| formula | case | functional | Ge-Cl Wiberg bond order (bond to the leaving group) | intrinsic atomic orbital charge on the central Ge [e] | intrinsic atomic orbital charge on the leaving Cl [e] | Ge-F Wiberg bond order (forming bond) |
|---|---|---|---|---|---|---|
| the first transition state in the aqueous cleavage of the Ge-Cl bond of Ge(OH)3-Cl by HF2⁻ | 3 further explicit waters, etchant at 1 mol/L, associative path; at this point: Ge-F forms and H transfer | ωB97M-V/SMD//B3LYP-D4 | 0.76 | 1.60 | -0.42 | 0.16 |